First-principles data

PBEsol on rescaled r2SCAN geometries predicts that a free-standing 0.46 nm thick (111) film of W [Im-3m] (5 atomic layers, 300 K, current along [10-1]) (remark: not checked against measurements; very sensitive to the Fermi level) has a ballistic electrical conductance per unit transverse length of 1.75 G₀/nm, a G_ballistic/A of 0.297 ×10¹⁵ S/m², a Sharvin conductance per unit area relative to the bulk value of 0.327 and a conductivity relative to bulk at the same constant relaxation time of 0.114.
LAK on r2SCAN geometries gives an O atom (bonded to 2 In and 1 Ga; 3.82 Å from the defect) at an O vacancy holding two H (charge +2; as one H on metal and a hydroxyl; the missing O was bonded to 3 In and 1 Ga; nearest metals Ga at 1.9 Å, In at 2.3 Å, In at 2.4 Å, In at 2.6 Å and In at 3.5 Å) in low-density amorphous InGaZnO4 (5.53 g/cm³) (remark: such values missed their lab check; a learned potential made the glass; includes a lasting rearrangement of the glass) a nuclear quadrupole coupling constant C_Q of ¹⁷O of 5.63 MHz.
r2SCAN ΔSCF predicts that the nearest metal to an H on metal at interstitial H (charge -1) in amorphous Ga2O3 (remark: not checked against measurements; a learned potential made the glass; without the cell's charged background, about 0.2 eV higher per unit of positive charge; some sites aren't minima in HSE06; some sites include a lasting rearrangement of the glass; most sites probably have a lower form) has a Ga 2p XPS binding-energy shift from the element's average in the defect-free film (mean over 16 Ga-occupied sites) of -0.34 eV, a minimum Ga 2p core-level shift (CLS) across 16 Ga sites, referenced to the mean Ga binding energy in the defect-free film of -0.88 eV, a Ga 2p chemical shift with respect to the average Ga 2p binding energy in the defect-free film, highest of 16 sites where that atom is gallium of 0.12 eV, a Ga 2p core-level shift (CLS) from the mean Ga 2p binding energy of the defect-free film, averaged over the 9 sites with 3 O and 1 H nearest neighbours of -0.20 eV and a Ga 2p core-level shift (CLS) from the mean Ga 2p binding energy of the defect-free film, averaged over the 6 sites with 4 O and 1 H nearest neighbours of -0.47 eV.
HSE06 on r2SCAN geometries predicts that 4H-SiC:Al (P63mc, 1.56% of C sites, [Al] = 7.6×10²⁰ cm⁻³) (neutral dopant in a periodic supercell, hexagonal site with 4 Si neighbors, undoped r2SCAN lattice parameters, 3m site symmetry, without SOC) (remark: not checked against measurements; another form is close in energy, and other methods may prefer it) has a band velocity relative to the undoped band's (corrected for the array's band folding, valence band, at the level that one hole per dopant would reach) of 0.92, a spectral weight remaining in the unfolded VB where the Fermi level would lie for one hole per dopant of 81 %, a share of the band on Al (valence band, at the level that one hole per dopant would reach) of 0.3 % and a share of the band on the replaced atom before doping (valence band, at the level that one hole per dopant would reach) of 1.2 %.
PBEsol (partly with r2SCAN force constants) + T-matrix and Boltzmann transport gives interstitial H in sapphire (Al2O3) (1×10²⁰ cm⁻³ of defects in the +1 charge state, neglecting phonon-carrier scattering) (remark: the same calculation in r2SCAN missed its lab check on dopants that give free carriers; the defect's scattering is probably a little low) a mean phonon scattering rate at 2 THz due solely to defect-induced IFC changes of 0.16 ns⁻¹, a mean phonon scattering rate at 3 THz due solely to defect-induced IFC changes of 0.93 ns⁻¹, a mean phonon scattering rate at 4 THz due solely to defect-induced IFC changes of 3.6 ns⁻¹, a mean phonon scattering rate at 6 THz due solely to defect-induced IFC changes of 37 ns⁻¹, a mean phonon scattering rate at 8 THz due solely to defect-induced IFC changes of 62 ns⁻¹ and a mean phonon scattering rate at 12 THz due solely to defect-induced IFC changes of 92 ns⁻¹.
r2SCAN predicts that Al,F-codoped polar orthorhombic HfO2 (Pca2₁) with Al on 3.12% of cation sites and F on 1.56% of anion sites (fully relaxed, one Hf31AlO63F special quasirandom structure (SQS), single-domain, x_1 along the long axis and x_3 along P, with P referenced to fluorite) (remark: not checked against measurements) has a d33 of -1.5 pm/V, a d31 of -5.0 pm/V, a d32 of -1.7 pm/V, a d15 of -4.7 pm/V, a d24 of 6.2 pm/V and a d33,f with in-plane substrate clamping, along c of -3.25 pm/V.
r2SCAN gives P42/nmc-phase HfO2 with 6.25% Sc cation substitution, charge-compensated by vacancies on 1.56% of O sites, plus uncompensated vacancies on another 3.12% of O sites (unstressed, disorder represented by a single Hf30Sc2O61 quasirandom cell) (remark: the same calculation in r2SCAN+rVV10 missed its lab check; the tetragonal cell is distorted, and is tetragonal only on average) an energy above the polar orthorhombic phase (Pca2_1) of 37.8 meV per formula unit.
RPBE//rev-vdW-DF2 gives breakdown of CHCCH already adsorbed on molybdenum (321) into CHC* and CH* (remark: not checked against measurements) a ΔE_rxn (species adsorbed separately) of -0.39 eV.
r2SCAN+rVV10 predicts that the etch step (*Si)3SiBr + Br(g) → (*Si)2SiBr2 + *Si• (Br• breaking the Si-Si back bond) on Si(111), with one H on each top Si atom (1.15 nm² cell) (remark: not checked against measurements; its electronic state is in doubt; without the halogen atom's spin-orbit coupling) has a ΔE from the separated reactants to the product of -0.46 eV.
transition-state theory on ωB97M-V//PBE0-D3(BJ) gives the gas-phase reaction SeHF → Se + HF (remark: not checked against measurements; spin-contaminated; the products need a change of spin) a common logarithm of the unimolecular rate coefficient in the high-pressure limit (s⁻¹), 200 °C of -9.3, a common logarithm of the unimolecular rate coefficient in the high-pressure limit (s⁻¹), 300 °C of -5.3 and a common logarithm of the unimolecular rate coefficient in the high-pressure limit (s⁻¹), 400 °C of -2.5.
ωB97M-V//PBE0-D3(BJ) predicts that the gas-phase reaction AsH2(NEt2) → AsH + HNEt2 (remark: not checked against measurements) has an enthalpy change of the reaction at 298 K of 115.3 kJ/mol, a ΔrG (298 K, 1 bar) of 70 kJ/mol, a ΔrG (500 K, 1 bar) of 39 kJ/mol and a ΔrG (700 K, 1 bar) of 8 kJ/mol.
r2SCAN gives H interstitial in amorphous In-Ga-Zn-O (In:Ga:Zn = 1:1:4) (-1 charge state, OH with O bonded to Zn×3 (2.04/2.16/2.19 Å), d(H···O) = 2.78 Å to the next O) (remark: a learned potential made the glass; this method's wavenumbers just missed their lab check) a harmonic ν(O-H) of 3760 1/cm, a d(O–H) of 0.964 Å and a q_Bader(H) of 0.54 e.